Compound  System  Theory  Remark  Result
amorphous InGaZnO4 of low density (5.53 g/cm³)  O atom (of a hydroxyl; neighbours In at 2.10 Å (which has 5 O), In at 2.10 Å (6 O); H at 0.990 Å; 0.99 Å from the defect) at interstitial H (charge +1; as a hydroxyl; nearest metals Ga at 2.5 Å, In at 2.7 Å, In at 2.7 Å, In at 2.8 Å and Zn at 3.1 Å)  HSE06 ΔSCF on r²SCAN geometries  a learned potential made the glass; without the cell's charged background, about 0.2 eV higher per unit of positive charge  O 1s XPS binding energy shift vs. the mean over O atoms in the defect-free film 0.89 eV
amorphous In-Ga oxide (In:Ga = 1:1)  O atom (neighbours Ga at 1.87 Å (which has 4 O), In at 2.15 Å (6 O), In at 2.19 Å (6 O); 3.26 Å from the defect) at an O vacancy (charge +2; the missing O was bonded to 1 In and 2 Ga; nearest metals Ga at 1.8 Å, In at 2.3 Å, Ga at 2.7 Å, Ga at 2.8 Å and In at 3.2 Å)  LAK ΔSCF on r²SCAN geometries  not checked against measurements; a learned potential made the glass; includes a lasting rearrangement of the glass; without the cell's charged background, about 0.2 eV higher per unit of positive charge  O 1s XPS binding energy shift vs. the mean over O atoms in the defect-free film -0.83 eV
amorphous InGaO_x (In/Ga = 3/1)  O atom (of a hydroxyl; neighbours In at 2.14 Å (which has 5 O), In at 2.21 Å (5 O), In at 2.54 Å (6 O); H at 1.002 Å; 1.0 Å from the defect) at interstitial H (charge -1; as a hydroxyl; nearest metals In at 2.4 Å, In at 2.5 Å, In at 2.6 Å, Ga at 2.9 Å and In at 2.9 Å)  LAK ΔSCF on r²SCAN geometries  a learned potential made the glass; it may ionize in a larger cell; metals trap two of the electrons, and in HSE06 such forms are almost never as stable as charge +1; without the cell's charged background, about 0.2 eV higher per unit of positive charge  O 1s XPS binding energy shift vs. the mean over O atoms in the defect-free film 0.90 eV
amorphous HfO2/amorphous SiO2 heterostructure  O atom (bonded to 2 Hf at 1.92 to 1.94 Å with an angle of 152°; 1.1 Å into the amorphous HfO2 from the interface) in a stack  HSE06 ΔSCF  atoms' shifts narrowly missed their lab check; one small model of the interface  core-level shift (CLS) of O 1s from its mean binding energy at interior sites of the amorphous HfO2 -0.57 eV